Calculated properties

orthorhombic CsMnZrS₃ in Cmcm, #63
functional: r2SCAN+rVV10
transport spin polarization: -100 %

rhombohedral Tl₃U₃ZrS₈ in R-3m, #166
functional: r2SCAN+rVV10
transport spin polarization: 99 %

BaCeBeSe4 in P21/m
functional: r2SCAN+rVV10
transport spin polarization: -25 %

Na4LiCe3S8 in R-3m
functional: r2SCAN meta-GGA
transport spin polarization: 100 %